Simulation summary

With r2SCAN+rVV10, we obtain for CH2F2 adsorbed on Ru(0001), with a full layer of H in fcc hollows (coverage 0.99 per nm², intact) a shortest adsorbate-surface H(ads)···Ru(surf) contact (non-bonded) of 3.17 Å, a largest-magnitude change in C-F bond length on adsorption (signed) of 0.003 Å and a largest-magnitude change in C-H bond length on adsorption (signed) of 0.002 Å.